crystal, system, functional, remark, result
"perovskite SrTiO3:Nd,Al (6 Nd_Sr + 6 Al_Ti per 8 f.u.)", "one quasi-random cell, stress-free, space group Amm2, pseudocubic axes a ≤ b ≤ c", PBEsol on r²SCAN+rVV10 geometries, not checked against measurements, average a-axis dynamical effective charge of strontium 2.49 e; bb component of the Born effective charge tensor averaged over Sr sites 2.85 e; average c-axis Born charge of strontium 2.85 e; average a-axis dynamical effective charge of neodymium 4.11 e; bb component of the Born effective charge tensor averaged over Nd sites 4.20 e; average c-axis Born charge of neodymium 4.20 e
perovskite SrZrO3 with 1 Ce for Zr in 8 formula units, "stress-free, space group P-1, pseudocubic axes a ≤ b ≤ c", PBEsol on r²SCAN+rVV10 geometries, not checked against measurements, average a-axis dynamical effective charge of strontium 2.44 e; bb component of the Born effective charge tensor averaged over Sr sites 2.52 e; average c-axis Born charge of strontium 2.50 e; average a-axis dynamical effective charge of zirconium 5.96 e; bb component of the Born effective charge tensor averaged over Zr sites 5.97 e; average c-axis Born charge of zirconium 5.94 e